Calculated properties

| compound | space group | case | method | remark | result |
|---|---|---|---|---|---|
| magnesium hexafluorotitanate | Fm-3m | - | LDA | without LO-TO splitting | top zone-centre optical mode 698 cm-1 |
| hafnium zirconium nitride Hf2ZrN | Cmmm | - | PBEsol | - | bulk modulus K 145 GPa |
| Ba3SrZn2P2Sb2 | Pm | - | PBEsol | - | V/N 31.7 A^3/atom |
| intermetallic Sc4HfRu | P4/mmm | - | r2SCAN | - | basal-plane resistivity due to electron-phonon scattering at 300 K 76.44 micro-ohm cm; phonon-limited electrical resistivity ρc at 300 K 157.3 micro-ohm cm; total EPC strength λ 0.620; electronic mean free path ℓ at 300 K 2.896 nm |
| Cd3Zn2Se2Te3 | R3m | -0.75% biaxial strain in the (0001) plane | Stillinger-Weber (force field) | - | lowest ω_opt(Γ) (< 0 if imaginary) 34.43 cm-1 |
| ordered Cs0.5Rb0.5InBr3 | Cm | - | MS0 | doubtful | harmonic mean of the directional hole effective masses 1.904 mₑ |
| intermetallic TiRu2 | Fd-3m | - | SevenNet-0 (machine-learned potential) | - | bulk modulus K 190 GPa |
| Ca4AuCu | I422 | +2% biaxial strain in the (001) plane, other dimensions held | r2SCAN | - | electronic density of states near the Fermi level (within about 0.2 eV) 0.693 states/eV per atom; E_strain 5.980 meV/atom; direction-averaged in-plane stress σip (positive for tension) 1.574 GPa |
| HfTaGe4 | C2/m | - | PET-OMat-S (machine-learned potential) | - | ΔEf -0.21 eV per atom |
| Ge3Pb5 | R3m | - | HSE06 | - | electronic density of states near the Fermi level (within about 0.2 eV) 0.176 states/eV per atom |
| Ga2CaSiN4 | I-42m | - | r2SCAN | - | V/N 11.7 A^3/atom |
| magnesium hafnium carbide MgHf2C | R-3m | - | r2SCAN | - | electronic density of states near the Fermi level (within about 0.2 eV) 0.433 states/eV per atom; average electron speed at the Fermi level 3.949 10⁵ m/s; Drude ħω_p (rms average over x, y and z) 3.644 eV; in-plane Drude plasma frequency 4.030 eV; ωp ∥ c 2.715 eV; ρ0λ averaged over transport directions 17.12 10⁻¹⁶ Ω m² |
| ordered Zn0.25Cd0.75S0.25Se0.5Te0.25 | Cm | uniaxially strained by +3% along [010] | PET-OMat-S (machine-learned potential) | - | V/N 29.0 A^3/atom |
| Pt6AuMn | Fm-3m | - | SCAN+rVV10 | not the ground state | magnetization M 0.64 μ_B/atom |
| Ag2Sb2O7 | C2/m | - | r2SCAN | - | ΔEf -0.81 eV per atom |
| barium rhodium germanide BaRhGe3 | I4mm | - | vdW-DF-C09 | - | electronic density of states near the Fermi level (within about 0.2 eV) 0.383 states/eV per atom |
| mercury tantalum oxide HgTa2O6 | Imm2 | - | PBEsol | - | harmonic mean of the directional hole effective masses 2.369 mₑ |
| cesium zinc bismuth arsenide CsZn4BiAs2 | P4/mmm | uniaxially strained by +1% along [001] | HSE06 | without LO-TO splitting | top zone-centre optical mode 217 cm-1 |
| ordered TiS1.5Se0.5 | P-3m1 | at the lattice parameters of Hf2S3Se | rVV10 | doubtful: the gap is so narrow that the bands may be crossed or inverted | calculated energy band gap 0.04 eV |
| AlGa2PAs2 | Cm | - | r2SCAN | - | V/N 21.9 A^3/atom |
| intermetallic Pt2Au | Immm | - | r2SCAN | - | theoretical density 20.33 g/cm³; ⟨dNN⟩ 2.797 Å; lattice parameter a 2.797 Å; cell length b 4.018 Å; length of lattice vector c 8.535 Å; avg. NN distance at the Pt site (12 neighbors) 2.826 Å |
| SnGeSi4 | Imm2 | - | r2SCAN | - | bulk modulus K 80 GPa |
| calcium aluminum selenide CaAl2Se4 | I422 | - | AM05 | doubtful: it includes the strain energy of another functional's geometry | ΔEf -1.18 eV per atom |
| NaCaAt3 | P63/mmc | - | PBEsol | without LO-TO splitting | top zone-centre optical mode 232 cm-1 |
| cesium lithium selenide CsLiSe | P-6m2 | - | r2SCAN | - | conduction-band effective mass 0.33 mₑ |
| Ca2AuO2Br | R-3m | - | LDA | - | Hill-averaged shear modulus GH 25.80 GPa; Hill Young's modulus EH 69.12 GPa; elastic stiffness coefficient c11 110.5 GPa; elastic stiffness coefficient c12 57.87 GPa; elastic stiffness coefficient c13 45.64 GPa |
| VZn3Cu2 | P4/mmm | - | MS-PBEl | - | ΔEf -0.09 eV per atom |
| intermetallic LaYInCd | F-43m | - | HSE06 | - | lowest ω_opt(Γ) (< 0 if imaginary) 90.57 cm-1 |
| intermetallic Ba2SrLa3Ca6 | I4mm | +1.5% (110) biaxial strain | HISS | - | electronic density of states near the Fermi level (within about 0.4 eV) 1.170 states/eV per atom; E_strain 1.375 meV/atom; direction-averaged in-plane stress σip (positive for tension) 0.327 GPa |
| gallium aluminum phosphide Ga2AlP3 | Cmc2_1 | - | HSE06 | - | calculated lowest direct bandgap 2.509 eV |
| NbRuAs | F-43m | - | PBEsol | doubtful: the gap is so narrow that the bands may be inverted | conduction-band effective mass 0.28 mₑ |
| bismuth gallium oxide BiGaO3 | Cm | under 6 GPa | HSE06 | - | calculated lowest direct bandgap 3.915 eV |